According to PBE0-D3(BJ), the gas-phase reaction CH3CH2N(CH3)CH3 → HN(CH3)2 + C2H4 has a magnitude of the transition state's imaginary frequency of 992 cm-1, a C-H distance in the transition state (breaking bond) of 1.721 Å, a C-N distance in the transition state (breaking bond) of 1.569 Å and a N-H distance in the transition state (forming bond) of 1.141 Å.

According to rev-vdW-DF2, the reaction Ir(C2H4)2(Cp)* → Ir(cyclo[CCHCHCHCH])(C2H4)2* + H* on Ir(211) precovered with 5.5 H per nm² (1.82 nm² cell) (remark: the barrier may be far too high, as the path may not begin at the reactant's lowest pose) has a magnitude of the transition state's imaginary frequency (rigid slab) of 640 cm-1, a net Bader charge on the adsorbate in the transition state of -0.25 e and a zero-point correction to the forward barrier of -0.10 eV.